Simulation summary

- KRh2P2 in No. 139, element: Rh: r2SCAN, with a core hole mean EB(Rh 3d5/2) with the core hole included 308.30 eV, site-to-site spread in Rh 3d5/2 binding energy (max − min) 0.00 eV
- PaRhP in P-6m2, element: Rh: r2SCAN, with a core hole mean EB(Rh 3d5/2) with the core hole included 307.59 eV, site-to-site spread in Rh 3d5/2 binding energy (max − min) 0.00 eV
- RhSiP in F-43m, element: Rh: r2SCAN, with a core hole mean EB(Rh 3d5/2) with the core hole included 308.17 eV, site-to-site spread in Rh 3d5/2 binding energy (max − min) 0.00 eV